Calculated properties

PET-OMat-S (machine-learned potential) gives CdSb₂ (I4₁22, #98) (remark: without LO-TO splitting) an ω_max(Γ) of 159 cm-1.